First-principles data

## CuAuZnAl (F-43m)
DFT (r2SCAN) results
states at the Fermi level: 0.18 per eV per atom

## Mg2Co3Si (R-3m)
DFT (r2SCAN) results
electrons per atom (filled shells, Co 3d): 7.9
band centre from the Fermi level (filled shells, Co 3d): -2.53 eV
electrons per atom (filled shells, Si 3p): 3.5
band centre from the Fermi level (filled shells, Si 3p): -4.34 eV